amorphous SiO2 film surface with an areal OH density of 4.1/nm², tetrakis(ethylmethylamido)hafnium adsorbed on a full inhibitor layer of (dimethylamino)trimethylsilane (bound by SiMe3(NMe2) + H* → SiC3H9* + C2H7N; 2.8 per nm²), less one molecule per cell,, surface cell area 1.45 nm² | transition-state theory on r2SCAN+rVV10 (remark: not checked against measurements; one patch of a glass that a learned potential made; the slab has a lower form; with estimated vibrations) | log10 of the rate constant of molecular desorption in s⁻¹ (150 °C) 12.0